Computed values

vdW-DF-C09 gives Cu₂SnZr in Fm3̄m a lowest optical phonon at the zone centre (negative if imaginary) of 151.3 cm⁻¹.
r2SCAN meta-GGA predicts that NiO₄W in P2/c ((100) in-plane biaxial strain of +1.5%) (remark: not the ground state) has a lowest optical phonon at the zone centre (negative if imaginary) of 91.23 cm⁻¹.
HSE06 hybrid DFT gives BrCl₅InSr₂Tl in P1 a calculated band gap of 4.53 eV.
AM05 gives Cd₂MgS₃ in P3̄m1 ((0001) in-plane biaxial strain of +4.5%) (remark: without LO-TO splitting) a top optical phonon of 284 cm-1.
HSE06 hybrid DFT gives TaMo5 in Cmmm (+1% biaxial strain in the (001) plane) a calculated band gap of 0.00 eV.
r2SCAN meta-GGA gives CoNi₂ in I4/mmm ((001) in-plane biaxial strain of -1%) a density of states within about 0.2 eV of the Fermi level of 0.809 states/eV per atom, a mean Fermi velocity of 4.018 10⁵ m/s, a spin polarisation near the Fermi level of -64.16 %, a largest spin moment on one atom of 1.973 μB, an energy relative to the unstrained cell of 2.146 meV/atom and a mean in-plane stress, positive in tension of -3.431 GPa.
DFT-LDA predicts that CoSiTi in P6̄2m (remark: doubtful: it includes the strain energy of another functional's geometry) has an energy of formation of -0.88 eV/atom.
r2SCAN meta-GGA predicts that Ag₅AuFr₂S₄ in C2/m has a static permittivity of 6.6.